Calculated properties

We ran PBEsol on Ta3Mo in Immm and found that its DOS near E_F (about ±0.2 eV) is 0.928 states/eV per atom and its average Fermi velocity is 4.812 10⁵ m/s.
When hexagonal WC in P-6m2 (-3% biaxial strain in the (11-20) plane) is calculated with r2SCAN, the DOS near E_F (about ±0.2 eV) is 0.135 states/eV per atom, the E_strained − E_unstrained is 56.57 meV/atom and the ⟨σ_∥⟩ (tension positive) is -30.18 GPa.
When Pd3Hg in I4/mmm (on the lattice of Pd3In) is calculated with HSE12s, the DOS near E_F (about ±0.2 eV) is 0.313 states/eV per atom and the average Fermi velocity is 3.274 10⁵ m/s.
We ran r2SCAN on TiAlC2 in P4/mmm and found that its DOS near E_F (about ±0.2 eV) is 0.517 states/eV per atom, its average Fermi velocity is 4.447 10⁵ m/s, its isotropic shear modulus μ (Hill approximation) is 116.2 GPa, its VRH-averaged elastic modulus E is 297.8 GPa, its single-crystal elastic constant C11 is 387.0 GPa and its single-crystal elastic constant C12 is 173.0 GPa.
When La3As2S in P-3m1 is calculated with mBEEF, the DOS near E_F (about ±0.2 eV) is 0.336 states/eV per atom.
When InAs in P4/nmm is calculated with rev-vdW-DF2 (remark: doubtful), the DOS near E_F (about ±0.2 eV) is 0.227 states/eV per atom.
We ran r2SCAN on MgTaRh2 in Fm-3m and found that its DOS near E_F (about ±0.2 eV) is 0.717 states/eV per atom and its average Fermi velocity is 3.351 10⁵ m/s.
We ran WC on TaRh in Pmma and found that its DOS near E_F (about ±0.2 eV) is 0.949 states/eV per atom and its average Fermi velocity is 4.171 10⁵ m/s.
When AgAl4 in R-3m (on the lattice of CoAl4) is calculated with r2SCAN, the DOS near E_F (about ±0.2 eV) is 0.294 states/eV per atom.
We ran HSE06 on InSnO2 in R-3m and found that its DOS near E_F (about ±0.2 eV) is 0.118 states/eV per atom.
When Ti2SbS in R3m is calculated with HSE06, the DOS near E_F (about ±0.2 eV) is 0.476 states/eV per atom and the average Fermi velocity is 4.895 10⁵ m/s.
When SrNbO3 in R-3c is calculated with r2SCAN, the DOS near E_F (about ±0.2 eV) is 0.265 states/eV per atom and the total energy with respect to the I4/mcm structure is 0.050 meV/atom.